Calculated properties

r²SCAN+rVV10 run on clean Mo(110) surface, reaction nPrCOOH → C4H7O2* + H* (by C-H scission; nPrCOOH = butanoic acid), surface cell area 1.12 nm² finished: Bader atomic charge of the Mo atom taking part in the reaction, at the transition state = 0.27 e, Bader atomic charge of the C atom taking part in the reaction, at the transition state = -0.10 e, Bader atomic charge of the H atom taking part in the reaction, at the transition state = -0.21 e